Computed values

Compound & Symmetry & Case & Theory & out-of-plane strain ε$_{⊥}$ for the (0001) orientation [%] \\
\hline
AlSnTe$_{3}$ & P$\bar{3}$1m & +1% biaxial strain parallel to (0001) & r2SCAN+rVV10 & -0.608 \\
GeSnS$_{3}$Te & P3m1 & -1.5% biaxial strain parallel to (0001) & r2SCAN+D3(BJ) & 1.179 \\
InGa$_{5}$Sb$_{6}$ & R3 & +2% biaxial strain parallel to (0001) & r²SCAN & -0.688 \\
GeSb$_{2}$S$_{4}$ & R$\bar{3}$m & -2% biaxial strain parallel to (0001) & r2SCAN+rVV10 & 1.783 \\
MgHgZn$_{2}$Te$_{4}$ & P3m1 & -3% biaxial strain parallel to (0001) & HSE06 & 1.950 \\
Al2BP3 & P3m1 & -0.5% biaxial strain in the (0001) plane & r²SCAN & 0.211 \\
Ti6HfAl & P-6m2 & +0.5% biaxial strain in the (0001) plane & r²SCAN & -0.325 \\
W$_{3}$MoS$_{3}$Se$_{5}$ & P3m1 & -2% biaxial strain parallel to (0001) & r2SCAN+D3(BJ) & 0.806 \\
GaAl$_{2}$BP$_{4}$ & R3m & -2.4% biaxial strain parallel to (0001) & r²SCAN & 1.077 \\
ZnAlPSe & R3m & +1.6% biaxial strain parallel to (0001) & r²SCAN & -0.839 \\
HfPt$_{2}$Se$_{5}$Te & P3m1 & -0.8% biaxial strain parallel to (0001) & r2SCAN+D3(BJ) & 1.321 \\
GaAl$_{2}$P$_{2}$As & P3m1 & +1.5% biaxial strain parallel to (0001) & r²SCAN & -0.698 \\